Computed values

When a N<sub>B</sub> center in orthorhombic ruthenium diboride (site fraction 1/16) is calculated with PBEsol, the lattice constant a is 2.842 Å, the b is 4.607 Å, the c is 4.079 Å, the average nearest-neighbor distance at the 3-coordinate dopant site is 1.539 Å and the relative change in volume per atom is 0.553 %.